{"formula": "V_C close to the interface between nitrided SiO2 and the polar faces of 4H-SiC", "case": "0.8 Å into the 4H-SiC from interface 2, the C face, (000-1), of 4H-SiC against nitrided SiO2, at a site bonded to 1 O + 3 Si", "xc": "hybrid DFT (HSE06)", "remark": "one site in one model; a metastable level; the defect moves or rebonds away from this site; this method missed its lab check", "defect level (+2/+1) above E_V of 4H-SiC [eV]": 0.96, "thermodynamic charge-transition level ε(+2/+1) below the conduction-band minimum of 4H-SiC [eV]": 2.17, "thermodynamic transition level ε(+2/+1) relative to the valence band maximum of amorphous SiO2 [eV]": 3.24, "CTL (+2/+1) depth below the a-SiO2 CBM [eV]": 4.23}